## SiO$_2$/strained-Si$_{0.5}$Ge$_{0.5}$(001) (in-plane lattice constant of Si), Si atom (bonded to 1 O at 1.66 Å, 1 Ge at 2.32 Å and 2 Si at 2.32 to 2.61 Å; 1.4 Å from the defect's centre; 0.9 Å into the Si0.5Ge0.5 from the interface) at an O vacancy (charge 0; 0.4 Å into the Si0.5Ge0.5 from the interface) in a stack
PBEsol ΔSCF on HSE06 geometries results
remark: atoms' shifts narrowly missed their lab check; one small model of the interface; the alloy is an ordered stand-in; the frozen core made Si's shifts 12% too large in test molecules
Si 2p chemical shift relative to the same atom in the absence of the defect: -0.54 eV
initial-state contribution to the Si 2p core-level shift relative to the same atom without the defect: -0.05 eV
final-state contribution to the Si 2p core-level shift relative to the same atom without the defect: -0.49 eV